Fe2InO (I41/amd) was studied in r²SCAN (remark: not the ground state), where its net magnetization equals 0.0 μB/atom.
Within r²SCAN, Sr2RuPbO6 (P4/mmm) is found to have a net magnetization of 0.3 μB/atom.
Co4Pd (R-3m) was studied in HSE06, where its net magnetization equals 1.6 μB/atom.
MnHg3Se4 (P-43m) (+1% equibiaxial strain in (111), other strain components zero) was studied in AM05+SOC, where its net magnetization equals 0.6 μB/atom.
Within r²SCAN, AgNi2AsO6 (R3) (moments aligned ferromagnetically) is found to have a net magnetization of 0.2 μB/atom.
Mn2FeCoC4 (I-4) was studied in r²SCAN, where its net magnetization equals 0.4 μB/atom.
Within HSE06, Zn2V3MnO8 (R-3m) (+1.5% biaxial strain in the (0001) plane) is found to have a net magnetization of 0.7 μB/atom.
CoPt7Si2 (I4/mmm) was studied in r²SCAN, where its net magnetization equals 0.3 μB/atom.
Within rev-vdW-DF2, NiO (nickelous oxide) (I4/mmm) (parallel spins) is found to have a net magnetization of 0.6 μB/atom.
Within WC, InMnVF6 (P-31c) is found to have a net magnetization of 0.8 μB/atom.
Within r²SCAN, LaCoGe (P4/nmm) (lattice fixed to that of LaCoSi) is found to have a net magnetization of 0.1 μB/atom.
Within MGGAC, MnFe (Pm-3m) is found to have a net magnetization of 1.5 μB/atom.
Within PBEsol+SOC, MnAs2O6 (P-31m) (parallel spins) is found to have a net magnetization of 0.6 μB/atom.
Within r²SCAN, ScTiCu (P-62m) is found to have a net magnetization of 0.4 μB/atom.
Hf3V3GeSi2 (P-62m) was studied in r2SCAN+SOC, where its net magnetization equals 0.5 μB/atom.
Within GGA-PBEsol, Co6BSiGe (P-6) (spins ferromagnetic) (remark: doubtful) is found to have a net magnetization of 0.5 μB/atom.
SnVPt2Se8 (P2/m) was studied in rVV10, where its net magnetization equals 0.1 μB/atom.
TaNbVWTe8 (Cm) (biaxially strained by +4.5% in the (100) plane) was studied in optB88-vdW, where its net magnetization equals 0.1 μB/atom.
BaSr2Co3O6 (C2) was studied in HSE06, where its net magnetization equals 0.8 μB/atom.
Within HSE06, MgCd2Ni2O5 (Cm) is found to have a net magnetization of 0.2 μB/atom.
Within r²SCAN, MoCoPt2 (P4/mmm) is found to have a net magnetization of 0.7 μB/atom.
Within PBEsol+U, RbFeO6I (P312) (pressurized to 5 GPa) is found to have a net magnetization of 0.4 μB/atom.
Within TPSS, CsOsF6 (R-3m) (+1% uniaxial strain along [1-100]) is found to have a net magnetization of 0.4 μB/atom.
CrSCl (Pmmn) (+0.5% biaxial strain in the (001) plane) was studied in HSE06, where its net magnetization equals 1.0 μB/atom.